{"compound": "Ga2 O4 Sr1", "space_group": "P2_1/c, no. 14", "method": "r²SCAN", "Bader volume averaged over Sr sites [Å^3]": 17.5, "Bader volume averaged over Ga sites [Å^3]": 8.9, "Bader volume averaged over O sites [Å^3]": 16.3}